Calculated properties

With optB88-vdW//rev-vdW-DF2, we obtain for CH2NCCH on the Al/Co-terminated (110) surface of CoAl (remark: the same calculation in rev-vdW-DF2 missed its lab check) an adsorbate binding energy (negative = attractive) of -3.21 eV and a ΔEf (vs. CH4(g), NH3(g), H2(g)) of 3.91 eV.
With r²SCAN+rVV10, we obtain for a free-standing (-111) film of 2 cation layers cut from monoclinic (P21/c) HfO2 (in-plane lattice relaxed, with areas as cut, bare) (remark: the same calculation in HSE06 missed its lab check; the k-mesh can miss a band edge) an ionisation energy from the bulk band edge (mean of both faces) of 7.24 eV.
Calculations on the reaction HBr(g) → HBr(surface, split or whole) on HBr adsorbed on clean Ge(100)-p(2×2) with tilted dimers, 0.8 molecules nm⁻² (surface area of 1.28 nm² per cell) with rev-vdW-DF2//r²SCAN+rVV10 (remark: r2SCAN+rVV10 missed its lab check on metals) yield a cumulative average reaction energy up to this coverage, starting from zero of -1.77 eV.
Calculations on SiH4 on the Si-precovered (16.9 atoms nm⁻²), Si-terminated tetragonal MoSi2(112) surface (in-plane cell area 1.24 nm²) with rev-vdW-DF2 (remark: the surface itself rearranges; the layer rearranges into a lower form than its reference; the layer has a lower arrangement that the search missed) yield a d_Si–H of the adsorbed species of 1.49 Å.
Calculations on an O atom (bonded to 1 In, 1 Ga and 1 Zn at 1.81 to 2.17 Å) (the lower in coupling of 2 such) in amorphous In-Ga-Zn oxide (In:Ga:Zn = 3:1:2) (defect-free, quenched sample 7) with LAK on r²SCAN geometries (remark: such values missed their lab check; a learned potential made the glass) yield a ¹⁷O quadrupole coupling C_Q (eQV_zz/h) of 4.14 MHz.
With ωB97M(2)//PBE0-D3(BJ), we obtain for the gas-phase reaction ZnMe(OSiMe3) → ZnMe + OSiMe3 (remark: not checked against measurements) a bond dissociation enthalpy, ΔH_298 of 457.9 kJ mol⁻¹.
With scalar-relativistic r²SCAN, we obtain for a pair of neutral Mg and As atoms in vacuum (most stable electronic state found within the spin-unrestricted approach) a ⟨S^2⟩ at 1.8 Å separation of 0.82, a ⟨S^2⟩ at 2 Å separation of 0.84, a ⟨S^2⟩ at 2.2 Å separation of 0.89 and a ⟨S^2⟩ at 2.4 Å separation of 3.76.
With scalar-relativistic r²SCAN, we obtain for a pair of neutral Pd and Ir atoms in vacuum (most stable electronic state found within the spin-unrestricted approach) a ⟨S^2⟩ at 1.5 Å separation of 3.77, a ⟨S^2⟩ at 1.6 Å separation of 3.77, a ⟨S^2⟩ at 1.8 Å separation of 3.77, a ⟨S^2⟩ at 2 Å separation of 3.78 and a ⟨S^2⟩ at 2.2 Å separation of 3.81.